Calculated properties

Formula	Space group	System	Method	Result
Mg15 Nb32 O96 Pb1	C2	-	DFT (r2SCAN)	average volume per atom 12 Å^3/atom
Nd1 Rh3 Sb2	C2/m	-	DFT (r2SCAN)	ΔE<sub>f</sub> -0.8 eV atom⁻¹
O4 Y2	C2/m	(1 1 -1) facet	DFT (r2SCAN)	surface energy per unit area 1.0 J m-2
perovskite GdGaO<sub>3</sub>	-	-	DFT (r2SCAN)	shear modulus 91 GPa; modulus of elasticity 235 GPa